r2SCAN+rVV10 shifted to the HSE06 gap gives UGeTe4 (space group Cmc21) a long-wavelength limit of the optical refractive index n_∞ of 3.37, an ε_inf of 11.4, an index of refraction n for 589 nm light of 4.07, a long-wavelength refractive-index anisotropy of 0.374, a 589 nm birefringence of 0.885 and a photon energy at which the direct absorption coefficient reaches 1 μm⁻¹ of 1.31 eV.
r2SCAN + SOC predicts that Ba2PtHfO6 (space group Fm-3m) has a valence-band spin splitting of 0.00 meV, a coefficient α of the SOC-induced valence-band spin splitting of 0.00 eV Å, a conduction-electron spin splitting of 0.00 meV and a spin-splitting coefficient α for conduction electrons of 0.00 eV Å.
r2SCAN+rVV10 predicts that monoclinic Na4PbSi2Te6 (space group C2) has a lead electric field gradient (V_zz) of 0.74 ×10²¹ V/m², a η of the EFG at Pb of 0.57, a silicon electric field gradient (V_zz) of -2.70 ×10²¹ V/m² and a η of the EFG at Si of 0.07.
r2SCAN+rVV10 gives tetragonal SrPdTe (space group I4_1md) a bulk modulus divided by modulus of rigidity of 2.74, a longitudinal sound velocity of 3.79 km/s, a shear-wave speed c_s of 1.88 km/s, a Debye sound velocity v_D of 2.11 km/s, a characteristic Debye temperature Θ of 210 K and an amorphous limit of the lattice thermal conductivity of 0.47 W/m-K.
r2SCAN predicts that Sc2AlSn2 (space group Immm) has an average Bader volume per Sc atom of 13.3 Å3, an average Bader volume per Al atom of 18.5 Å3 and an average Bader volume per Sn atom of 33.8 Å3.
r2SCAN predicts that Au12Ge (space group Im-3) has an electronic DOS at the Fermi energy of 0.36 per eV per atom.
r2SCAN gives orthorhombic Rh5Sn (space group Cmmm) a NN Rh–Rh separation of 2.66 angstrom and a first-neighbor distance r(Rh–Sn) of 2.75 angstrom.
HSE06 gives monoclinic Li6NICl2 (space group C2/m) a theoretical minimum vertical gap between the valence and conduction bands of 3.73 eV, a theoretical band-gap energy (incl. SOC) of 3.63 eV and a theoretical direct band gap with SOC of 3.72 eV.
r2SCAN predicts that tetragonal AgCu2TaS4 (space group I-42m) has a convex hull distance ΔE_hull of 48 meV/atom, a crystal binding energy relative to isolated atoms of 4.43 eV/atom, a theoretical density of 5.61 g/cm3 and a formation energy per atom including spin-orbit coupling of -0.623 eV/atom.
r2SCAN gives RuRh4Pd (space group P4/mmm) a cell volume per atom of 13.9 Å³/atom.
r2SCAN+rVV10 gives cubic RbAg3ZrSe4 (space group P-43m) a first-neighbor distance r(Zr–Se) of 2.52 angstrom, a first-neighbor distance r(Ag–Se) of 2.74 angstrom and a first-neighbor distance r(Rb–Se) of 3.13 angstrom.
r2SCAN predicts that tetragonal Cr3SnN (space group P-4m2) has an electronic DOS at the Fermi energy of 0.55 per eV per atom.
r2SCAN gives Na2CS3 (space group C2/c) an electron effective mass of 1.00 m0.
r2SCAN predicts that triclinic K4MgW3O12 (space group P-1) has a stiffness coefficient c45 of 0.6 GPa, a stiffness coefficient c46 of -1.7 GPa and a stiffness coefficient c56 of 1.1 GPa.
r2SCAN gives KGeNbO5 (space group C2/c) an electron effective mass of 1.20 m0.
r2SCAN gives orthorhombic Zr2Co2Al (space group Cmmm) a cell volume per atom of 16.6 Å³/atom.